First-principles data

Ag(111) (clean surface), ordered monolayer of the phosphonic acid C11H25O3P (R-PO(OH)2 → RPO3H* + ½ H2, R = undecyl), 3.97 molecules per nm², 2 per cell
functional: BEEF-vdW on rev-vdW-DF2 geometries
remark: not checked against measurements
energy change per molecule on reaction of the gas with the uncoated surface (negative if energy is released): -1.46 eV
work function of the bare surface: 4.67 eV

bare β-Ga2O3(010), etch step *Ga + *OH + HF(g) → *Ga-F + H2O(g) (HF turning OH into H2O; once the site has reacted with 1 HF), 1.37 nm² cell
functional: HSE06-D3(BJ)//r2SCAN+rVV10
remark: not checked against measurements; a higher saddle may lie on the way; includes a rearrangement after desorption; the surface is metastable, as it has a lower form
maximum energy increase from any state to any later state along the reaction path, counting desorption: 1.67 eV

amorphous Ga-Zn oxide (Ga:Zn = 5:1), O atom (neighbours Ga at 1.80 Å (which has 4 O), Ga at 1.82 Å (5 O), Zn at 2.09 Å (5 O); 3.04 Å from the defect) at an O vacancy (charge +2; the missing O was bonded to 3 Ga; nearest metals Ga at 2.6 Å, Ga at 2.7 Å, Ga at 2.8 Å, Ga at 3.0 Å and Ga at 3.4 Å)
functional: r2SCAN ΔSCF
remark: not checked against measurements; a learned potential made the glass; without the cell's charged background, about 0.2 eV higher per unit of positive charge
ΔE$_{B}$(O 1s) with respect to the pristine-film O average: -0.53 eV

trimolybdenum silicide (Mo$_{3}$Si) [Pm$\bar{3}$n], interstitial S diffusion
functional: r2SCAN+rVV10 + harmonic transition-state theory on rescaled r2SCAN geometries and vibrations
remark: not checked against measurements; most of the impurity would be trapped at vacancies, so a measured diffusivity would be lower
log₁₀ D (D in m²/s) at 100 °C: -12.5
log₁₀ D (D in m²/s) at 400 °C: -9.9
log₁₀ D (D in m²/s) at 800 °C: -8.7
Arrhenius activation energy E$_{a}$ of diffusion at 400 °C: 0.44 eV
common logarithm of the diffusion frequency factor D₀ in m²/s at 400 °C: -6.6

(101)-oriented α-cristobalite SiO$_{2}$ with surface fluorine at an areal density of 4.9 × 10¹⁴ cm⁻², one impact of a neutral 25 eV Ar atom, incident along the normal, aimed at a point 0.1 Å from the highest Si atom, on a line that passes 0.72 Å from F 1.3 Å above the top and 0.10 Å from Si 0.1 Å below the top, slab at 0 K, depths below the host's highest atom, negative above it
functional: r2SCAN molecular dynamics
remark: one trajectory, not a mean
instantaneous projectile kinetic energy (t = 68.2 fs): 1.63 eV
instantaneous projectile kinetic energy (t = 111.5 fs): 1.88 eV
instantaneous projectile kinetic energy (t = 155.4 fs): 1.77 eV
instantaneous projectile kinetic energy (t = 176.4 fs): 1.82 eV
instantaneous projectile kinetic energy (t = 219.1 fs): 1.85 eV

ruthenium metal (Ru) [P6$_{3}$/mmc], ordered Ca-for-Ru substitution (1 per 16 Ru sites), neutral Ru15Ca cell of symmetry P-6m2, in tension along [0001], other stresses relaxed
functional: RPBE
true stress σ at a tensile strain of 15%: 25.1 GPa
true stress σ at a tensile strain of 17.5%: 25.0 GPa
true stress σ at a tensile strain of 20%: 24.4 GPa

hexagonal boron nitride, Al substitutional on B neighboring a N monovacancy, at the measured lattice, charge 0, spin 1/2, about C2 symmetry, nucleus: Al with 2 N at 1.79 Å, part of the defect, 2.19 Å from the atom with the most spin
functional: DD-PBE0 on HSE06 geometries
quadrupole coupling constant C$_{Q}$(²⁷Al): 33.9 MHz
Voronoi spin population of the atom: 0.121 electrons

unsupported 6-cation-layer Hf$_{0.5}$Zr$_{0.5}$O$_{2}$ (101) slab cleaved from the tetragonal P42/nmc phase, indexed on a 3.6 × 3.6 × 5.2 Å cell, Hf and Zr in alternate planes, with 2 H2O taken up on each face, doped with 1 Ti for Hf per 45 Å² cell, dopants in the outermost cation layer at the face with the higher vacuum level before doping
functional: LDA on r2SCAN+rVV10 geometries
remark: the same calculation in r2SCAN+rVV10 missed its lab check; the doped film is only metastable with the dopants in the middle
segregation energy ΔE$_{seg}$ with respect to the slab's middle layers (negative values favour segregation): -0.168 eV per Ti

molybdenum (Mo) [Im$\bar{3}$m], ordered Mn-for-Mo substitution (1 per 16 Mo sites), neutral Mo15Mn cell of symmetry Pm-3m, in tension along [100], other stresses relaxed
functional: r2SCAN
true stress σ at a tensile strain of 13.4%: 27.7 GPa
true stress σ at a tensile strain of 15%: 27.4 GPa
true stress σ at a tensile strain of 17.5%: 25.6 GPa

substrate-free ZrO$_{2}$ film with a thickness of 8 cation layers, cut parallel to the (101) plane of the polar Pca21 crystal, polar axis c, with 3 × (O replaced by 2 F) on each face per 37 Å² cell
functional: r2SCAN+rVV10
remark: not checked against measurements; it may have no barrier to the lower form; only metastable
electron potential energy in vacuum outside the positive polar surface minus that outside the negative one: -1.28 eV

reaction RuCl2(CO)3* + AlH2* → RuCl(CO)3* + AlH2Cl* on the Al/Ru-terminated RuAl(110) surface
functional: harmonic transition-state theory on RPBE//rev-vdW-DF2
log10 of the forward rate constant in site⁻¹ s⁻¹ at 200 °C and unit coverages: 5.6
log10 of the forward rate constant in site⁻¹ s⁻¹ at 300 °C and unit coverages: 6.9
log10 of the forward rate constant in site⁻¹ s⁻¹ at 400 °C and unit coverages: 7.9
base-10 logarithm of the per-site reverse rate constant in s⁻¹ at 300 °C and unit coverages: -6.7

amorphous indium gallium zinc oxide with an atomic ratio of In:Ga:Zn = 3:2:1, O atom (bonded to 1 In and 2 Ga; to 2 In and 2 Ga without the defect; 2.29 Å from the defect) at an O vacancy (charge 0; the missing O was bonded to 1 In and 2 Ga; nearest metals Ga at 1.5 Å, In at 1.9 Å, Ga at 2.2 Å, Ga at 3.4 Å and Ga at 3.5 Å)
functional: r2SCAN
remark: not checked against measurements; a learned potential made the glass; with the core hole its sign may differ
O 1s binding energy shift without final-state effects, relative to the O average in the defect-free film: 0.06 eV
initial-state oxygen 1s core-electron binding energy minus that of the same atom without the defect: 0.17 eV